Calculated properties

Formula & Space group & System & Functional & Remark & Result \\
\hline
electron-attachment-induced cleavage of vapor-phase Ti(GeH$_{3}$)Cl$_{3}$ into neutral Ti(GeH$_{3}$)Cl$_{2}$ and the atomic chlorine anion & - & - & r2SCAN-D4//ωB97X-D3(BJ) & not checked against measurements & thermochemical threshold at 0 K 0.92 eV \\
wurtzite ZnO & P63mc & N on O's site, charge -1, C3v symmetry, atom: the defect's N, with 4 Zn as neighbours & DFT-r2SCAN & - & Einstein wavenumber ν̃_E in the stiffest direction with the remaining atoms held fixed 605 cm-1; Einstein wavenumber along the intermediate principal axis (all other atoms fixed) 604 cm-1; Einstein wavenumber along the softest principal axis (all other atoms fixed) 583 cm-1 \\
Br-atom loss on electron ionization of gaseous SbHBr (products: SbH⁺ + Br + 2 e⁻) & - & - & B2GP-PLYP-D3(BJ)//ωB97X-D3(BJ) & not checked against measurements & thermochemical threshold at 0 K 11.20 eV \\
gas-phase reaction HfMeCl3 → HfMeCl2 + Cl & - & - & a collision-limit estimate on ωB97M(2)//PBE0-D3(BJ) & not checked against measurements & common logarithm of an upper bound on the high-pressure-limit rate constant in s⁻¹ at 200 °C -39.9; common logarithm of an upper bound on the high-pressure-limit rate constant in s⁻¹ at 300 °C -29.8; common logarithm of an upper bound on the high-pressure-limit rate constant in s⁻¹ at 400 °C -22.8 \\
an O vacancy with added NH near the interface of amorphous Al2O3 on amorphous InGaZn4O7 & - & 0.2 Å into the amorphous Al2O3 from interface 1 & HISS & one site in one model; a metastable level in HSE06; the glass itself may hold the carrier; the passivant doesn't stay bonded at the defect; the same calculation in HSE06 missed its lab check & defect level (-1/-2) above E$_{V}$ of a-InGaZn$_{4}$O$_{7}$ 2.66 eV \\
Cu-for-Sc substitution at the Σ11 (113) symmetric [1$\bar{1}$0] tilt GB in Al$_{3}$Sc (L1_2) & - & area per solute atom of 1.11 nm² & RPBE & not checked against measurements & solute binding energy at the most stable site relative to a substitutional site in bulk Al$_{3}$Sc, negative if bound -0.92 eV \\
V_O + 1H defect complex in low-density a-InGaZnO$_{4}$, ρ = 5.24 g cm⁻³ & - & mean of the values at the individual sites & r2SCAN + transition-state theory & a learned potential made the glass; not checked against measurements & log10 hopping rate [s⁻¹], metal-bound H to OH, lowest-E$_{a}$ hop, charge state +1, 100 °C -2.8; log10 hopping rate [s⁻¹], metal-bound H to OH, lowest-E$_{a}$ hop, charge state +1, 250 °C 1.8; log10 hopping rate [s⁻¹], metal-bound H to OH, lowest-E$_{a}$ hop, charge state +1, 400 °C 4.4 \\
SiHF on (110)-oriented tetragonal MoSi$_{2}$ with a mixed Mo/Si terminating layer & - & - & rev-vdW-DF2 & - & nearest-neighbor distance from adsorbate Si to surface Si 2.27 Å; shortest interfacial Si–Mo bond, adsorbate Si to surface Mo 2.59 Å; shortest interfacial H–Mo bond, adsorbate H to surface Mo 1.84 Å; internal F-Si bond length of the adsorbate 1.61 Å; internal Si-H bond length of the adsorbate 1.78 Å \\
intermetallic SrAg & Pnma & r²SCAN geometry, b < c < a setting & r2SCAN with spin–orbit coupling + Boltzmann transport with a constant relaxation time & the same calculation in r2SCAN missed its lab check on Hall coefficients for a constant mean free path & ordinary low-field Hall coefficient R$_{H}$ for B ∥ a at 295 K (negative for electrons) 3.66 ×10⁻¹⁰ m³/C; normal Hall coefficient at 295 K (low field along b, negative for n-type conduction) -2.08 ×10⁻¹⁰ m³/C; weak-field ordinary Hall constant at 295 K for a c-axis field (positive if hole-like) 1.52 ×10⁻¹⁰ m³/C; ordinary R$_{H}$ at 295 K (low-field limit, directional average, negative if electron-like) 1.03 ×10⁻¹⁰ m³/C \\
amorphous In-Ga-Zn-O (In:Ga:Zn = 3:1:1) & - & In atom (neighbours O at 2.06, 2.07, 2.12, 2.12 and 2.40 Å; nearest metal Ga at 3.17 Å; 3.98 Å from the defect) at an O vacancy holding one H (charge 0; as H on metal; the missing O was bonded to 3 In and 1 Ga; nearest metals Ga at 1.6 Å, In at 2.3 Å, In at 2.5 Å, In at 3.6 Å and Ga at 3.8 Å) & DFT-r2SCAN & not checked against measurements; a learned potential made the glass; it may ionize in a larger cell; this method's Ga and In couplings were 30 to 70% too small in two measured radicals; the isotropic part lacks core polarization; this form is never the stable one in HSE06 & isotropic hyperfine parameter a for In-115 149 MHz; ¹¹⁵In A-tensor principal value (smallest by absolute value) 145 MHz; middle eigenvalue of the In-115 hyperfine matrix (ordered by magnitude) 146 MHz; strongest principal hyperfine coupling to the indium-115 nucleus 155 MHz \\
isolated Ne⁰–W⁰ atom pair & - & lowest state found, referenced to the free atoms & scalar-relativistic Hartree-Fock & not checked against measurements; lacks spin-orbit coupling, which matters here & interaction potential at an internuclear distance of 1.4 Å 15.56 eV; interaction potential at an internuclear distance of 1.5 Å 10.33 eV; interaction potential at an internuclear distance of 1.6 Å 7.032 eV; interaction potential at an internuclear distance of 1.8 Å 3.581 eV; interaction potential at an internuclear distance of 2 Å 1.866 eV; interaction potential at an internuclear distance of 2.2 Å 1.051 eV \\
AlCl3 adsorbed on Al/Ni-terminated NiAl(110) & - & - & detailed balance with unit sticking on rev-vdW-DF2 & this method missed its lab check on binding energies & base-10 logarithm of the desorption rate constant in s⁻¹ at 200 °C -0.9; base-10 logarithm of the desorption rate constant in s⁻¹ at 300 °C 2.0; base-10 logarithm of the desorption rate constant in s⁻¹ at 400 °C 4.1 \\
gas-phase reaction SiF3(NCO) → SiF3 + NCO & - & - & r2SCAN-D4//PBE0-D3(BJ) & not checked against measurements & BDE at 298 K 511.9 kJ/mol \\
wurtzite CdSe & P6$_{3}$mc & molybdenum in an interstitial position (Mo$_{\mathrm{i}}$) & r2SCAN+rVV10 with HSE06 band edges & a lower state may be missing; spin-orbit coupling matters here, and is left out; less sure for a partly filled d or f shell; an unsure finite-size correction & (3+/2+) charge transition level above the VBM 0.84 eV; (3+/2+) charge transition level below the CBM 0.74 eV \\
intermetallic BaIn & Cmcm & at the r2SCAN equilibrium geometry, lattice constants ordered c < a < b & r2SCAN with spin–orbit coupling + Boltzmann transport with a constant mean free path & the same calculation in r2SCAN missed its lab check; the mean Hall coefficient's sign depends on the scattering that is assumed & ordinary low-field Hall coefficient R$_{H}$ for B ∥ a at 295 K (negative for electrons) 7.37 ×10⁻¹⁰ m³/C; normal Hall coefficient at 295 K (low field along b, negative for n-type conduction) 5.93 ×10⁻¹⁰ m³/C; weak-field ordinary Hall constant at 295 K for a c-axis field (positive if hole-like) -8.03 ×10⁻¹⁰ m³/C; ordinary R$_{H}$ at 295 K (low-field limit, directional average, negative if electron-like) 1.75 ×10⁻¹⁰ m³/C \\
bare Ru(0001) & - & Cl atom (in ClSi; bonded to Si) of reacted Si2Cl6 (split into ClSi (on Ru), 3 × Cl (on Ru) and Cl2Si (on Ru)), coverage 0.99 per nm² & PBEsol ΔSCF on r2SCAN+rVV10 geometries & its lab check passed, but had no case like this; other products may be lower & Cl 2p3/2 core-level binding energy (CLBE, Fermi-level reference, aligned to one measured peak) 199.28 eV \\